Calculated properties

According to PBEsol on r2SCAN+rVV10 geometries, a free-standing (011) film of 8 cation layers cut from polar orthorhombic (Pca21) Hf0.5Zr0.5O2 (polar axis c, Hf and Zr in alternate planes, at +1.5% biaxial strain, bare, faces named by its polarization as cut) (remark: not checked against measurements; the film left that phase as it relaxed, and what it became depends on the search) has a (E_slab − N·E_bulk)/(2A), with E_bulk at the same strain as the slab of 1.290 J m-2, a formation energy from unstrained monoclinic (P21/c) bulk of 462.9 meV per cation and a vacuum level (VL) offset of the +P face with respect to the −P face of 0.01 eV.
At the r2SCAN on r2SCAN+rVV10 geometries level, a polar o-phase (Pca21) ZrO₂ (101) film with 8 layers of metal ions and vacuum on both sides (polar axis [001], H₂O-covered surfaces (5 H₂O/37 Å² each)) (remark: not checked against measurements; includes the effect of the field from its faces' net charge; it may have no barrier to the lower form; only metastable) shows a surface excess energy per unit area relative to the parent crystal and gaseous H₂O at 0 K, averaged over both sides of -0.541 J m-2 and an energy with respect to the bulk monoclinic (P21/c) phase and isolated H₂O at 0 K of -106.5 meV per cation.
According to PBEsol on r2SCAN+rVV10 geometries, a free-standing (101) film of 8 cation layers cut from polar orthorhombic (Pca21) HfO2 (polar axis c, with 1 × (O replaced by 2 F) on each face per 36 Å² cell) (remark: not checked against measurements; includes the effect of the field from its faces' net charge; it may have no barrier to the lower form; only metastable) has an excess energy normalised to surface area, averaged over both sides, taking the crystal and free HF and H₂O at 0 K as zero of 0.598 J m-2, a formation energy relative to bulk monoclinic P21/c and gas-phase HF and H₂O at 0 K of 229.8 meV per cation and an oxygen-to-fluorine substitution energy of the bare film per O replaced by 2 F (reactant HF, byproduct H₂O, negative if favorable) of -3.116 eV.